Formula; Space group; Case; Method; Result
Hf2ZrN; Cmmm, orthorhombic; -1.2% uniaxial strain along [010]; GGA-PBEsol; "electronic density of states near the Fermi level (within about 0.2 eV) 0.434 states/eV per atom; Fermi velocity averaged over the Fermi surface 4.040 10⁵ m/s; E_strained − E_unstrained 1.585 meV atom⁻¹; stress along the uniaxial loading direction (positive for tension) -2.533 GPa"
Hf2TiZrN4; P2/m; on the lattice of Hf2TiNbN4; HSE03; theoretical energy band gap 0.00 eV